Computed values

When a (100) slab of NbIr2Cu intermetallic (about 8 Å thick ({110} on the underlying tetragonal axes)) is calculated with DFT-PBEsol, the density of states N(E) averaged over approximately EF ± 0.2 eV is 0.880 states/eV per atom. We ran DFT-r2SCAN on a neutral interstitial F atom (F_i) in orthorhombic GeSi7C7Sn (space group Pmm2) (32-atom cell) and found that its maximum host-atom displacement is 0.202 angstrom. When tetragonal PuNTe (space group P4/nmm) is calculated with DFT (LDA), the density of states N(E) averaged over approximately EF ± 0.4 eV is 1.849 states/eV per atom, the spin polarisation of the electronic states near the Fermi level is 71.86 % and the largest single-site spin moment (m_max) is 3.526 μB. We ran DFT-PBEsol on a (001)-oriented surface of monoclinic Rh2In9 intermetallic (space group P21/c) (14.5 Å film) and found that its density of states N(E) averaged over approximately EF ± 0.2 eV is 0.381 states/eV per atom. When tetragonal HfAuAg intermetallic (space group P4/nmm) is calculated with r2SCAN+rVV10, the density of states N(E) averaged over approximately EF ± 0.4 eV is 0.378 states/eV per atom. When a (100)-oriented surface of tetragonal Cs2AsF5 (space group I4mm) (6.6 Å film) is calculated with DFT-r2SCAN, the valence band maximum below the vacuum level is 6.39 eV. We ran DFT-PBEsol on a Pt atom occupying an Ag lattice site (PtAg) in orthorhombic rubidium silver bromide (Rb2AgBr3) (space group Pnma) (1 in 8) and found that its cell spin magnetic moment is 1 μB and its largest single-site spin moment (m_max) is 0.570 μB. When a nanosheet of monoclinic Sb6S4Se2Te3 (space group Cm) (1 layer) is calculated with r2SCAN+D3(BJ), the orientationally averaged effective hole mass (harmonic average) is 0.358 m₀.